Formula & Case & Functional & Remark & Result \\
\hline
bare Pd(111) & ordered monolayer of the phosphonic acid C8H19O3P (R-PO(OH)2 → RPO3H* + ½ H2, R = octyl), 4.36 molecules per nm², 2 per cell & BEEF-vdW on rev-vdW-DF2 geometries & this kind of calculation missed its lab check; r2SCAN+rVV10's magnetism here may be an artefact; such changes were mostly too negative & change in work function on coating -1.11 eV \\
gas-phase reaction W(CO)5(CNMe) → W(CO)5 + CNMe & CNMe: methyl isocyanide & a collision-limit estimate on ωB97M-V//PBE0-D3(BJ) & not checked against measurements & log10 of an upper bound on the high-pressure rate constant in s⁻¹ (200 °C) -4.6; log10 of an upper bound on the high-pressure rate constant in s⁻¹ (300 °C) -0.6; log10 of an upper bound on the high-pressure rate constant in s⁻¹ (400 °C) 2.1 \\